Computed values

reaction CCHC(C)O* + O* → CCC(C)O* + OH* on the Mo(110) surface by RPBE//rev-vdW-DF2 → activation barrier from the separately adsorbed reactants 2.29 eV
the reaction CH3C(C)C(CH3)CO* + O* → CH2C(C)C(CH3)CO* + OH* on Ru(10-15) by rev-vdW-DF2 (remark: this method missed its lab check) → activation barrier from the separately adsorbed reactants 1.18 eV